Calculated properties

| Crystal | Symmetry | Method | Result |
|---|---|---|---|
| Rh6Zn2B | Fm-3m | r²SCAN | Rh 4d electron count per atom (filled states) 8.3; mean energy of the filled rhodium 4d states measured from the Fermi level -2.64 eV; Zn 3d electron count per atom (filled states) 10; mean energy of the filled zinc 3d states measured from the Fermi level -6.90 eV; B 2p electron count per atom (filled states) 2.3; mean energy of the filled boron 2p states measured from the Fermi level -5.15 eV |
| MgPt3Zn2 | #123 | r²SCAN | R at λ = 450 nm 53 %; R at λ = 550 nm 58 %; R at λ = 633 nm 61 %; R at λ = 650 nm 61 % |
| Chevrel-phase MgMo3Se4 | P-1 | r2SCAN with spin–orbit coupling | energy separation of the spin-split valence bands 0.00 meV; valence-band spin-splitting coefficient α 0.00 eV Å; conduction-band spin splitting 0.00 meV; spin-splitting coefficient α for conduction electrons 0.00 eV Å |
| BaSrCdAs2 | #36 | r2SCAN+rVV10 | electron density-of-states effective mass 0.17 mₑ; electron effective density of states (Nc) at 300 K 1.7e+18 cm^-3; ΔE to next CB 0.51 eV; effective mass of holes 0.46 mₑ; effective hole mass for density of states calculations 0.52 mₑ; effective density of states at the valence band edge at 300 K 9.4e+18 cm^-3 |
| Cs2Rh2NpS6 | C2/m | r2SCAN+rVV10 shifted to the HSE06 gap | theoretical energy difference ΔE (absorption onset minus band gap) 0.18 eV; threshold energy for direct absorption of 10 per micrometer 2.70 eV; direct-transition absorption coefficient α(589 nm) 0.00 per μm; ideal solar conversion efficiency of a 0.5 micron thick PV cell without phonon-assisted absorption 15.0 % |
| CaAuIn4 | #63 | r²SCAN | Ca 3d partial density of states at the Fermi level per eV per Ca atom 0.23; Au 5d partial density of states at the Fermi level per eV per Au atom 0.050; In 5s partial density of states at the Fermi level per eV per In atom 0.072; In 5p partial density of states at the Fermi level per eV per In atom 0.21 |
| YSiB | #187 | r²SCAN | Y 4d electron count per atom (filled states) 2.3; mean energy of the filled yttrium 4d states measured from the Fermi level -3.27 eV; Si 3p electron count per atom (filled states) 2.6; mean energy of the filled silicon 3p states measured from the Fermi level -4.97 eV; B 2p electron count per atom (filled states) 2.8; mean energy of the filled boron 2p states measured from the Fermi level -4.62 eV |
| CaMnGe | #129 | r²SCAN | average partial charge on calcium by Bader partitioning 1.36 e; average partial charge on manganese by Bader partitioning 0.42 e; average partial charge on germanium by Bader partitioning -1.78 e |
| Sb8Se9 | #166 | r2SCAN+rVV10 | CIELAB lightness L* 81; color coordinate a* -1; CIELAB b* -3; C*ab 3 |
| MnGaAlSe4 | I-4 | r2SCAN+rVV10 | electron density-of-states effective mass 1.4 mₑ; electron effective density of states (Nc) at 300 K 4.2e+19 cm^-3; energy offset of the next same-spin conduction band 0.20 eV; effective mass of holes 1.9 mₑ; effective hole mass for density of states calculations 3.1 mₑ; effective density of states at the valence band edge at 300 K 1.4e+20 cm^-3 |
| Ti2Ga3Al3 | #47 | r²SCAN | 11 component of the elastic stiffness tensor in Voigt notation 192 GPa; 12 component of the elastic stiffness tensor in Voigt notation 86.6 GPa; 13 component of the elastic stiffness tensor in Voigt notation 77.4 GPa; 22 component of the elastic stiffness tensor in Voigt notation 189 GPa; 23 component of the elastic stiffness tensor in Voigt notation 65.2 GPa; 33 component of the elastic stiffness tensor in Voigt notation 183 GPa |
| CaY2Au2 | #127 | r²SCAN | σ_abs/V for a small spherical nanoparticle in water at λ = 400–700 nm 38 μm²/μm³; σ_abs/V for a small spherical nanoparticle in water at λ = 700–1350 nm 5.9 μm²/μm³ |
| Be2Ge2As3P | #5 | r²SCAN | 11 component of the elastic stiffness tensor in Voigt notation 161 GPa; 12 component of the elastic stiffness tensor in Voigt notation 48.8 GPa; 13 component of the elastic stiffness tensor in Voigt notation 31.8 GPa; 22 component of the elastic stiffness tensor in Voigt notation 141 GPa; 23 component of the elastic stiffness tensor in Voigt notation 50.5 GPa; 33 component of the elastic stiffness tensor in Voigt notation 158 GPa |
| Ca6Bi2NS | Fm-3m | r2SCAN+rVV10 | S 3p electron count per atom (filled states) 5.4; mean energy of the filled sulfur 3p states measured from the Fermi level -5.70 eV |
| YScAl | Cmcm | r²SCAN | optical dielectric constant (real part, 633 nm) 2.0; imaginary permittivity ε″ at 633 nm 22 |
| MnNi4Pt4 | #139 | r²SCAN | σ_abs/V for a small spherical nanoparticle in water at λ = 400–700 nm 14 μm²/μm³; σ_abs/V for a small spherical nanoparticle in water at λ = 700–1350 nm 3.8 μm²/μm³ |
| Sr3Ca2(PO4)3F | P1 | r²SCAN | P–O nearest-neighbor distance 1.54 Å; Ca–F nearest-neighbor distance 2.31 Å; Ca–O nearest-neighbor distance 2.35 Å; Sr–F nearest-neighbor distance 2.38 Å; Sr–O nearest-neighbor distance 2.46 Å |
| BaLaCu2O5 | P4/mmm | r²SCAN | 11 component of the elastic stiffness tensor in Voigt notation 241 GPa; 12 component of the elastic stiffness tensor in Voigt notation 148 GPa; 13 component of the elastic stiffness tensor in Voigt notation 69.0 GPa; 33 component of the elastic stiffness tensor in Voigt notation 206 GPa; 44 component of the elastic stiffness tensor in Voigt notation 54.2 GPa; 66 component of the elastic stiffness tensor in Voigt notation 106 GPa |
| PbYbF7 | #4 | r²SCAN | average partial charge on lead by Bader partitioning 2.57 e; average partial charge on ytterbium by Bader partitioning 2.40 e; average partial charge on fluorine by Bader partitioning -0.71 e |
| SrPd2AsH | Cmcm | r²SCAN | Pd–H nearest-neighbor distance 1.85 Å; Pd–As nearest-neighbor distance 2.52 Å; Sr–H nearest-neighbor distance 2.81 Å |
| Sc2S2IBr | #25 | HSE | theoretical energy band gap 2.69 eV |
| Cs2TlBiBr6 | #14 | r2SCAN+rVV10 | enthalpy of formation -1.38 eV/atom |
| Nb3SBr4Cl3 | #156 | r2SCAN+rVV10 shifted to the HSE06 gap | zero-frequency electronic refractive index 2.58; high-frequency dielectric constant 6.63; RI at 589 nm 2.37; static electronic birefringence 0.414; refractive-index anisotropy at 589 nm 0.251; threshold energy for direct absorption of 1 per micrometer 1.71 eV |
| Lu2Au2Sn | P42/mnm | r²SCAN | unscreened Drude plasma frequency ħω_p 3.22 eV; minimum unscreened ħω_p over polarizations 2.82 eV; ħω of the lowest plasmon 14.62 eV; Q_LSP (−ε′/ε″) at 633 nm 0.05; fraction of incident sunlight absorbed by an opaque specimen 36 %; luminous transmittance T_lum for a 10 nm thin film 18 % |
| LuMg2Cr3S8 | #166 | r²SCAN | effective mass of holes in the a–b plane 3.1 mₑ; effective mass of holes in the c direction 3.9 mₑ |
| La15YMg4 | #123 | r²SCAN | V/N 34.8 Å³/atom |
| BaMgPdGa2 | #44 | r²SCAN | unscreened Drude plasma frequency ħω_p 4.13 eV; minimum unscreened ħω_p over polarizations 3.79 eV; ħω of the lowest plasmon 11.12 eV; Q_LSP (−ε′/ε″) at 633 nm 0.21; fraction of incident sunlight absorbed by an opaque specimen 38 %; luminous transmittance T_lum for a 10 nm thin film 26 % |
| Sr2PtAuP2 | #187 | r²SCAN | average partial charge on strontium by Bader partitioning 1.46 e; average partial charge on platinum by Bader partitioning -0.89 e; average partial charge on gold by Bader partitioning -0.62 e; average partial charge on phosphorus by Bader partitioning -0.70 e |
| K3PO4·7H2O | #4 | r²SCAN | electron density-of-states effective mass 0.52 mₑ; electron effective density of states (Nc) at 300 K 9.5e+18 cm^-3; ΔE to next CB 1.69 eV; effective mass of holes 32 mₑ; effective hole mass for density of states calculations 16 mₑ; effective density of states at the valence band edge at 300 K 1.7e+21 cm^-3 |
| IrZn4Ga | #15 | r²SCAN | Ga 4p electron count per atom (filled states) 3.1; mean energy of the filled gallium 4p states measured from the Fermi level -4.49 eV |
| Na2TlMnCl8 | #2 | r2SCAN+U+rVV10 | Mn atomic magnetic moment μ(Mn) 3.76 μ_B |
| CsNa3Hg4F12 | #204 | r²SCAN | principal EFG component Vzz at the Cs site 0.00 ×10²¹ V/m²; principal EFG component Vzz at the Na site 2.53 ×10²¹ V/m²; EFG asymmetry (Na) 0.02; magnitude of e²qQ/h at the Na site 6.37 MHz; highest zero-field quadrupole resonance frequency of the Na nuclei 3.18 MHz; principal EFG component Vzz at the F site 9.55 ×10²¹ V/m² |